{"formula": "the gas-phase ion-pair formation e⁻ + SiH3(OtBu) → SiH2(OtBu)⁺ + H⁻ + e⁻", "xc": "CCSD(T)//ωB97X-D3(BJ)", "remark": "not checked against measurements", "0 K thermochemical threshold energy [eV]": 9.85}
{"formula": "N_O defect in a-In-Zn-O (In/Zn = 1/2)", "case": "at an O site originally bonded to Zn at 1.93 Å, Zn at 2.07 Å, Zn at 2.07 Å, Zn at 2.15 Å, Zn at 2.16 Å, Fermi level at the conduction band minimum, against ½N2 and ½O2", "xc": "HSE06 hybrid DFT", "remark": "a learned potential made the glass; not checked against measurements, and a related check on crystals missed; a single hole may be bound too weakly; one site in one model", "defect formation energy, q = 0 [eV]": 4.50}
{"formula": "S* on hcp Ru(0001), one adsorbate per cell", "case": "101 Å² surface supercell", "xc": "r2SCAN meta-GGA", "remark": "not checked against measurements", "share of surface-reflected electrons that conserve k∥": 0.70, "interband reflection fraction for electrons": 0.27}
{"formula": "a-InGaZnO₄ cooled at a rate of 3 × 10¹² K/s", "case": "In atom (with a share of the trapped electrons; neighbours O at 2.05, 2.20 and 2.29 Å; H at 1.79 Å; nearest metal In at 2.85 Å; 1.79 Å from the defect) at an O vacancy holding one H (charge -1; as H on metal; the missing O was bonded to 3 In; nearest metals In at 1.9 Å, In at 1.9 Å, In at 2.0 Å, Zn at 2.9 Å and Ga at 3.5 Å)", "xc": "r2SCAN ΔSCF", "remark": "not checked against measurements; a learned potential made the glass; metals trap two of the electrons, and in HSE06 such forms are almost never as stable as charge +1; includes a lasting rearrangement of the glass; without the cell's charged background, about 0.2 eV higher per unit of positive charge", "In 3d BE shift vs. mean In BE of the defect-free film [eV]": -0.26}
{"formula": "corundum (Al₂O₃)", "case": "substitutional C impurity at the O site (C_O), defect charge -1, spin magnetic moment 1 μB", "xc": "HSE06 hybrid DFT", "shortest C–Al distance around C (×2) [Å]": 1.88, "longitudinal force constant ΦL(C–Al) for the 2 Al atoms nearest to C [eV/Å²]": 14.7, "3rd to 4th shortest C–Al interatomic distance [Å]": 1.96, "radial force constant per pair for the 3rd to 4th shortest C–Al distances [eV/Å²]": 8.3}
{"formula": "gas-phase dissociative ionization e⁻ + GeH2Me2 → GeHMe2⁺ + H + 2 e⁻", "xc": "B2GP-PLYP-D3(BJ)//ωB97X-D3(BJ)", "remark": "not checked against measurements", "0 K thermochemical threshold energy [eV]": 10.25}
{"formula": "surface reaction IrF₅* + AlH₃F* ⟶ IrHF₅* + AlH₂F* on the Al/Ir-terminated IrAl(110) slab", "xc": "r2SCAN+rVV10//rev-vdW-DF2", "remark": "the same calculation in rev-vdW-DF2 missed its lab check; only an estimate, as no saddle converged", "barrier height from the separately adsorbed reactants [eV]": 1.16}
{"formula": "Al(CH₃)Cl₂ adsorbed on the Al/Rh termination of RhAl(110)", "xc": "rev-vdW-DF2", "remark": "this method missed its lab check on binding energies; some starts fell apart, so it may be short-lived", "free energy of adsorption with harmonic vibrational contributions at 200 °C and 10 Pa [eV]": -0.54, "free energy of adsorption with harmonic vibrational contributions at 300 °C and 10 Pa [eV]": -0.29, "free energy of adsorption with harmonic vibrational contributions at 400 °C and 10 Pa [eV]": -0.03}
{"formula": "bare β-Ga2O3(010)", "case": "surface O atom (bonded to H and 2 Ga; 0.1 Å below the adsorbate-free surface's top heavy atom) beside reacted EtSH (split into C2H5S (on Ga) and H (on O)), coverage 0.73 per nm²", "xc": "r2SCAN ΔSCF on r2SCAN+rVV10 geometries", "remark": "its lab check passed, but had no case like this; the surface is metastable, as it has a lower form; other products may be lower", "oxygen 1s ionisation energy referred to the adsorbate-free surface's vacuum level after calibration against a single measured line [eV]": 538.47, "EB(O 1s) − EB(substrate O 1s) [eV]": 2.13, "O 1s XPS shift due to initial-state effects, measured from the substrate's own peak [eV]": 1.31, "final-state relaxation term in BE(O 1s) − BE(substrate O 1s) [eV]": 0.82}
{"formula": "rhombohedral perovskite LaAlO₃", "case": "H-H pair (Hᵢ–Hᵢ), lowest formation energy configuration for each q", "xc": "DD-r2SCAN", "remark": "rough, as the host's stress is far from linear; not checked against measurements", "relaxation volume of the defect with charge 0 [Å3]": 7.8, "slope of the defect formation energy versus biaxial strain in the (001) plane (tensile positive) for charge state 0 [meV/%]": -97, "strain derivative of the defect formation energy for uniaxial stress along [100] (tensile strain positive), charge state 0, minimum over defect orientations [meV/%]": -74, "maximum ∂E_form/∂ε over orientations, uniaxial tension along [100] with lateral relaxation, charge state 0 [meV/%]": 22}
{"formula": "a Ga dangling bond (backed by three N) near the interface of Al2O3 on Al0.25Ga0.75N(0001)", "case": "0.9 Å into the Al0.25Ga0.75N from interface 1, the Ga face, (0001), of Al0.25Ga0.75N against Al2O3, total charge 0, reaction: Ga-H + HF → Ga-F + H2", "xc": "r2SCAN meta-GGA", "remark": "one path at one site in one model; an end point may not be fully relaxed; not checked against measurements", "relative energy of the initial configuration (zero: neutral passivated defect alone + gaseous HF) [eV]": 0.41, "transition-state energy ETS referenced to the isolated neutral passivated dangling bond and HF(g) [eV]": 0.66, "E(separated products) − E(separated reactants) [eV]": -1.05}
{"formula": "gas-phase dissociation LaCl3(OMe2) → LaCl3 + Me2O", "xc": "r2SCAN-D4//ωB97X-D3(BJ)", "remark": "not checked against measurements", "bond cleavage energy at 0 K [eV]": 1.15}
{"formula": "IrO2", "sg": "P42/mnm", "case": "interstitial Al", "xc": "RPBE on r2SCAN geometries", "remark": "not checked against measurements", "Al defect formation energy (reference: elemental bulk Al) [eV]": -0.82}
{"formula": "Mo5SiB2", "sg": "I4/mcm", "case": "r2SCAN structure", "xc": "HSE06 hybrid DFT", "average Fermi velocity [×10⁵ m/s]": 5.45}
{"formula": "Si substituting for Ni at the coincidence interface of Pnma NiSi(010) with two sheets of graphene", "case": "one antisite defect per 1.13 nm², 4:21 surface-cell match, 12.6° rotation, graphene strains of 2.4% and 1%", "xc": "rev-vdW-DF2", "remark": "not checked against measurements; an idealized interface, with no sites tried inside the graphene", "segregation energy at the most stable site, relative to a substitutional site in bulk NiSi (negative = favorable segregation) [eV]": -2.27}
{"formula": "cubic Y2O3", "sg": "Ia-3", "case": "vacancy of Y, charge +2, spin 3/2, on the Y site with 6 O at a mean 2.28 Å, about C2 symmetry, nucleus: O with 3 Y at 2.17 to 2.23 Å, 3.13 Å from the atom with the most spin, mean of 2 alike", "xc": "DD-PBE0 on HSE06 geometries", "remark": "the state is in doubt; the ground state is unsure", "isotropic ¹⁷O hyperfine constant A_iso [MHz]": -2.50, "oxygen-17 anisotropic hyperfine constant b, defined by A∥ = a + 2b [MHz]": -2.33, "¹⁷O quadrupolar coupling constant CQ [MHz]": 1.01, "Voronoi atomic spin population ρ [electrons]": 0.047}
{"formula": "the gas-phase dissociative ionization e⁻ + B(SMe)3 → B(SMe)2⁺ + SMe + 2 e⁻", "xc": "r2SCAN-D4//ωB97X-D3(BJ)", "remark": "not checked against measurements", "0 K thermochemical threshold energy [eV]": 10.48}
{"formula": "amorphous indium-zinc oxide (2:1 In:Zn)", "case": "In atom (bonded to 6 O at 2.15 to 2.28 Å), undefected host, quenched structure no. 2", "xc": "r2SCAN with semicore states", "remark": "such values missed their lab check, which had only other elements; a learned potential made the glass", "¹¹⁵In quadrupolar coupling constant C_Q [MHz]": 105}
{"formula": "monoclinic HfO2", "sg": "P21/c", "case": "Y on Hf's site, charge +1, spin 1, about C1 symmetry, nucleus: Hf with 7 O at 2.04 to 2.18 Å, 3.82 Å from the atom with the most spin", "xc": "PBEsol on HSE06 geometries", "remark": "a lower, rearranged state exists", "Voronoi atomic spin population ρ [electrons]": -0.015}
{"formula": "C₂H₄ adsorbate on non-crystalline SiO₂ with an areal density of 4.1 Si-CH₃ groups per nm²", "case": "non-dissociative adsorption, θ = 0.69 nm⁻²", "xc": "HSE06-D3//r2SCAN+rVV10", "remark": "not checked against measurements; one small patch, and a learned potential made the glass; at best metastable, as a reacted form is lower in r2SCAN+rVV10", "adsorbate binding energy Eb (more negative = stronger binding) [eV]": -0.39}
{"formula": "isolated Ir adatom on Ir(111) with 0.25 ML of Bi substituted into the surface layer", "xc": "RPBE", "remark": "the same calculation in r2SCAN+rVV10 missed its lab check on metal adatoms; the adatom is metastable, as it's lower once it enters or rearranges the surface; the added element's arrangement is assumed", "adsorption energy relative to the free atom (negative = bound) [eV]": -4.673}
{"formula": "amorphous In-Zn oxide (In:Zn = 1:5)", "case": "O atom (neighbours Zn at 1.95 Å (which has 4 O), Zn at 2.04 Å (5 O), In at 2.15 Å (5 O), In at 2.24 Å (4 O); 2.93 Å from the defect) at an O vacancy holding one H (charge -1; as H on metal; the missing O was bonded to 3 In; nearest metals In at 2.1 Å, In at 2.1 Å, In at 2.3 Å, In at 3.5 Å and Zn at 3.5 Å)", "xc": "LAK on r2SCAN geometries", "remark": "such values missed their lab check; a learned potential made the glass; it may ionize in a larger cell; metals trap two of the electrons, and in HSE06 such forms are almost never as stable as charge +1; the sign means little, as η is near 1", "nuclear quadrupole coupling constant C_Q of ¹⁷O [MHz]": 1.50, "quadrupolar asymmetry": 0.90}
{"formula": "B20 CoSi", "case": "substitutional W impurity at the Co site (W_Co)", "xc": "RPBE", "remark": "not checked against measurements", "Ω_rel [Å3]": 11.1, "on-site magnetic moment of the solute [μ_B]": 0.0, "total magnetization change on defect formation [μ_B]": 0.0, "biaxial strain coefficient of the formation energy, (001) plane, tensile strain positive [meV/%]": -174, "strain derivative of the defect formation energy under uniaxial tension along [100] [meV/%]": -62}
{"formula": "B₂H₆ adsorbate on the clean (111) surface of rhodium", "case": "coverage 1.01 per nm², reacted: split into B2H5 (on Rh) and H (on Rh), 2 B-H bonds opened", "xc": "r2SCAN+rVV10", "net Bader charge on the adsorbate's original atoms [e]": -0.20, "change in work function on adsorption (ΔΦ) [eV]": -0.22}